DFT results

* CdZn3Be4Se8 [Pm]: DFT (r2SCAN) net spin moment 0.00 Bohr magnetons per atom
* SrO2 [C2/c]: r2SCAN0 net spin moment 0.00 Bohr magnetons per atom
* Ca5Ni4V6O24 [I4122]: r2SCAN+U+rVV10 (remark: the magnetic order is undecided) net spin moment 0.00 Bohr magnetons per atom
* KFeSi3O8 [P-1]: r2SCANh net spin moment 0.00 Bohr magnetons per atom
* Cd2TeO5 [C2/c]: DFT (r2SCAN) net spin moment 0.00 Bohr magnetons per atom
* Ca3P2 [Ia-3]: DFT (r2SCAN) net spin moment 0.00 Bohr magnetons per atom
* Zr7MnPt8Sn8 [F-43m]: DFT (r2SCAN) net spin moment 0.13 Bohr magnetons per atom
* MgNi2O4 [P4122]: r2SCAN+U net spin moment 0.29 Bohr magnetons per atom
* BaAcS2 [R-3m]: DFT (r2SCAN) net spin moment 0.00 Bohr magnetons per atom
* GeW9O30 [P-1]: r2SCAN+U (remark: the magnetic order is undecided) net spin moment 0.05 Bohr magnetons per atom
* LuNiGa4 [Cmcm]: DFT (r2SCAN) net spin moment 0.00 Bohr magnetons per atom
* Ti3PdSb7 [Pnma]: DFT (r2SCAN) net spin moment 0.00 Bohr magnetons per atom